At the SCC-DFTB+LJ (tight binding) level, a neutral C vacancy (site 1 of 2) in C [R-3m] (36-atom cell) (remark: doubtful: the moment doesn't fit the electron count, so bands are partly filled on this k-mesh) shows a calculated gap between filled and empty levels of 0.000 eV.
According to DFT (LDA), Cd1 O8 W2 Zn1 [P2] has an electron effective mass of 1.77 electron masses.